Simulation summary

| Crystal | Functional | Result |
|---|---|---|
| vertical In2Se3-oct/GaSe heterostructure of monolayers | HSE06 with r2SCAN's spin-orbit shift | calculated bandgap of GaSe 2.98 eV; calculated bandgap of In$_2$Se$_3$-oct 1.50 eV |
| vertical Mo$_{0.5}$W$_{0.5}$S$_2$/WSeS heterostructure of monolayers | HSE06 with r2SCAN's spin-orbit shift | calculated bandgap of WSeS 1.90 eV; calculated bandgap of Mo$_{0.5}$W$_{0.5}$S$_2$ 2.05 eV |
| vertical PtO$_2$/PdS$_2$ heterostructure of monolayers | HSE06 with r2SCAN's spin-orbit shift | calculated bandgap of PdS$_2$ 2.21 eV; calculated bandgap of PtO$_2$ 3.43 eV |
| SiH on Sb2Te2Se | HSE06 with r2SCAN's spin-orbit shift | calculated bandgap of Sb$_2$Te$_2$Se 0.762 eV; calculated bandgap of SiH 2.91 eV |